First-principles data

We ran r2SCANh on K12Ti11RuS30 (P1) and found that its magnetic moment per atom is 0.00 μB/atom. We ran r²SCAN on NaSr4SiS4 (Pban) and found that its formation energy is -1.96 eV per atom. When zinc-blende germanium carbide (F-43m) is calculated with r2SCAN+rVV10, the density is 5.93 g/cm^3 and the cohesive energy of the solid is 5.55 eV per atom. When Cs3Bi2(PO4)3 (C2/c) is calculated with r²SCAN, the density is 5.52 g/cm^3, the energy relative to the most stable decomposition products is 32 meV/atom and the cohesive energy of the solid is 4.73 eV per atom. When NiPd3 (P4/nmm) is calculated with r²SCAN, the compression modulus is 189 GPa. When CsRbWMo2Tc3Sb3Se3 (P21/m) is calculated with HSEsol, the formation energy is -0.48 eV per atom. When Ge2VO6 (P4_2/mnm) is calculated with r2SCAN+U, the formation energy is -2.10 eV per atom. When Mg2MnTiN4 (P2/m) is calculated with PBEsol, the magnetic moment per atom is 0.00 μB/atom.